Within r2SCAN+rVV10, a gain peak (mostly the umbrella of CH3 bonded to Si) in the infrared difference spectrum (after less before, reacting groups only, field normal to the surface, 20 cm-1 line width) of the step O-H* + SiMe3(NEt2) → O-SiMe2(NEt2)* + CH4 on a-SiO2 (4.1 OH/nm²) (1.5 nm² per periodic cell) (remark: such values missed their lab check in r2SCAN+rVV10; one small patch, and a learned potential made the glass; the product may have lower forms) is found to have a harmonic wavenumber of 1280 cm⁻¹.
A gain peak (mostly the symmetric N-H stretch of hydrogen-bonded NH2 bonded to Si) in the infrared difference spectrum (after less before, reacting groups only, field normal to the surface, 20 cm-1 line width) of the step Ru(dmbd)(CO)3 → Ru(dmbd)(CO)2* + CO (dmbd = 2,3-dimethylbutadiene) on β-Si3N4(0001) with NH2 and NH coverages of 6.0 and 6.0 nm⁻² (1.5 nm² per periodic cell) was studied in r2SCAN+rVV10 (remark: such values missed their lab check in r2SCAN+rVV10; the product may have lower forms), where its harmonic wavenumber equals 3529 cm⁻¹.
Within r2SCAN+rVV10, a loss peak (mostly the O-H stretch of hydrogen-bonded OH bonded to two Hf; the 2nd highest in wavenumber of 3 such) in the infrared difference spectrum (after less before, reacting groups only, field normal to the surface, 20 cm-1 line width) of the step O-H* + (O)2HfCl2* → (O)3HfCl* + HCl (earlier: HfCl4 binds at O-H and loses Cl as HCl, then the grafted group loses Cl as HCl to another O-H; one surface proton had also moved) on (001) facet of monoclinic HfO2 hydroxylated to 7.6 bridging OH sites per nm² (1.1 nm² per periodic cell) (remark: such values missed their lab check in r2SCAN+rVV10; the product may have lower forms) is found to have a harmonic wavenumber of 3321 cm⁻¹.
Within r2SCAN+rVV10, the band of the skeletal bend at SiH2 bonded to N and O (mixed with the skeletal bend at N bonded to two C and Si; N-Si stretch of SiH2 bonded to N and O; one mode per cell) at the reacting site before the step O-H* + O-SiH2(NEt2)* → (O)2SiH2* + HNEt2 (earlier: SiH2(NEt2)2 binds at O-H and loses NEt2 as HNEt2) on a-InGaZnO4 (6.9 OH/nm²) (1.2 nm² per periodic cell) (remark: such values missed their lab check in r2SCAN+rVV10; one small patch, and a learned potential made the glass) is found to have a harmonic wavenumber of 415 cm⁻¹ and a harmonic frequency with H replaced by D of 370 cm⁻¹.
Li replacing Ga (Li_{Ga}) in GaN (charge -2, C3v symmetry, local vibrational mode: the 7th highest of 7, in a phonon gap) was studied in r2SCAN meta-GGA (remark: its lab check passed, but had no case like this), where its harmonic wavenumber equals 418 cm⁻¹, its ω_harm (⁶Li substituted for ⁷Li at the defect Li) equals 428 cm⁻¹ and its harmonic frequency ω with nitrogen-15 substituted for one nitrogen-14 atom at a distance of 2.03 Å from the defect's lithium equals 415 cm⁻¹.
The band of the rock of CH3 bonded to Si (the highest in wavenumber of 3 such; 3 modes per cell) at the reacting site after the step SiMe3(NMe2) → SiMe3* + NMe2* on Mo(110), with half a layer of O in threefold hollows (2×1) (1.1 nm² cell) was studied in rev-vdW-DF2 (remark: such values missed their lab check in r2SCAN+rVV10; the product may have lower forms), where its intensity-weighted band centre (harmonic) equals 829 cm⁻¹.